DFT results

formula; case; functional; remark; energy of the transition state relative to the gas-phase reactant [eV]; energy of the transition state less that on the clean surface, both relative to the gas [eV]
decomposition of surface-bound MoO2Cl2 to surface-bound MoO2Cl and Cl on Mo(110) with 7.1 coadsorbed CO per nm²; supercell area of 1.12 nm²; r2SCAN+rVV10//rev-vdW-DF2; the same calculation in rev-vdW-DF2 missed its lab check on clean surfaces' barriers; -4.16; 0.89